Computed values

4H-SrMnO3 in P63/mmc was studied in r2SCAN+U shifted to the HSE06 gap, where its index of refraction at 589 nm for light polarized perpendicular to the c-axis equals 2.35 and its c-axis refractive index at 589 nm equals 2.50. rhombohedral KBa₃TaO₆ in #167 was studied in r2SCAN shifted to the HSE06 gap, where its index of refraction at 589 nm for light polarized perpendicular to the c-axis equals 1.98 and its c-axis refractive index at 589 nm equals 1.96. Within r2SCAN+U shifted to the HSE06 gap, monoclinic Na₂InUBr₈ in #10 is found to have a refractive index nb at 589 nm of 1.84, a refractive index at 589 nm in a direction 36° from the a axis of 1.86 and a refractive index (589 nm, 39° from c) of 1.94. rhombohedral C₆H₁₈B₃Cl₆N₃Si₃ in #161 was studied in r2SCAN+rVV10 shifted to the HSE06 gap, where its index of refraction at 589 nm for light polarized perpendicular to the c-axis equals 1.69 and its c-axis refractive index at 589 nm equals 1.61.